{"compound": "Zn₂CdMgTe₄", "space_group": "P3m1, trigonal", "method": "DFT-PBEsol", "formation enthalpy [eV/atom]": -0.48}
{"compound": "AlIn₂NP₂", "space_group": "Imm2, orthorhombic", "method": "DFT-HSE06", "formation enthalpy [eV/atom]": -0.28}
{"compound": "AuCu3-type In₃Yb", "method": "DFT-PBEsol", "formation enthalpy [eV/atom]": -0.42}
{"compound": "NbTi2Te6", "space_group": "C2/m", "method": "r2SCAN+SOC", "remark": "doubtful: it includes the strain energy of another functional's geometry", "formation enthalpy [eV/atom]": -0.70}